DFT results

Within r²SCAN+rVV10, the reaction O-H* + InMe2(dmp) → O-InMe(dmp)* + CH4 (first ligand exchange; dmp = 3-dimethylaminopropyl) on hydroxylated (0001) surface of wurtzite-type ZnO, bearing 5.6 bridging OH groups per square nanometre (in-plane supercell area 1.08 nm²) (remark: the polar slab has an unscreened field) is found to have a zero-point correction to the activation barrier (from an intermediate) of -0.14 eV, a zero-point correction to the transition-state energy (relative to the separated reactants) of -0.09 eV, a zero-point correction to the adsorption energy before reaction of 0.02 eV and a zero-point correction to the reaction energy (from the separated reactants to the separated products) of -0.02 eV.
The reaction SiH3Cl(g) → SiH3* + Cl* (dissociative adsorption) at two top atoms that face each other across a trough (bare Si and bare Si) on otherwise H-passivated Si(110) surface (in-plane supercell area 1.25 nm²) was studied in r²SCAN+rVV10, where its zero-point correction to the activation barrier (from the adsorbed state) equals -0.03 eV, its zero-point correction to the transition-state energy (relative to the separated reactants) equals -0.02 eV, its zero-point correction to the adsorption energy before reaction equals 0.01 eV and its zero-point correction to the reaction energy (from the separated reactants to the product) equals 0.04 eV.
Within r²SCAN+rVV10, the reaction O-VCl3* + H2O + H2O → O-VCl2(OH)* + HCl + H2O (co-reactant's ligand exchange; following O-H* + VCl4 → O-VCl3* + HCl; the grafted V is bonded to one O and one OH of the surface) on hydroxylated α-cristobalite SiO₂(101) with 4.9 single silanols per nm² (in-plane supercell area 1.63 nm²) is found to have a zero-point correction to the activation barrier (from the adsorbed state) of -0.14 eV, a zero-point correction to the transition-state energy (relative to the separated reactants) of 0.07 eV, a zero-point correction to the co-adsorption energy of both molecules before reaction of 0.21 eV and a zero-point correction to the reaction energy (from the separated reactants to the separated products) of -0.05 eV.
Within r²SCAN+rVV10, the reaction Al(CH3)3(g) → Al(CH3)2* + CH3* (dissociative adsorption; Al(CH3)2 goes to the N rest atom and CH3 to the Al adatom) at an adatom and the nearest rest atom (bare Al and bare N) on clean AlN(0001̄)-(2×2) with Al adatoms (in-plane supercell area 1.00 nm²) is found to have a zero-point correction to the activation barrier (from the adsorbed state) of -0.01 eV, a zero-point correction to the transition-state energy (relative to the separated reactants) of -0.02 eV and a zero-point correction to the adsorption energy before reaction of -0.01 eV.